First-principles data

formula, functional, remark, log10 of the thermal desorption rate constant k_des in s⁻¹ at 200 °C, log10 of the thermal desorption rate constant k_des in s⁻¹ at 300 °C, log10 of the thermal desorption rate constant k_des in s⁻¹ at 400 °C
Al(CH3)I2* on Al-terminated D0₂₃ (tI16) ZrAl3(110), detailed balance with unit sticking on r2SCAN+rVV10//rev-vdW-DF2, "the same calculation in rev-vdW-DF2 missed its lab check on binding energies; some starts fell apart, so it may be short-lived", -3.5, 0.2, 2.8
adsorbed Al(C2H5)2F on Al/Ru-terminated RuAl(110), detailed balance with unit sticking on r2SCAN+rVV10//rev-vdW-DF2, the same calculation in rev-vdW-DF2 missed its lab check on binding energies; the slab's lower magnetic state isn't used, -5.7, -1.4, 1.6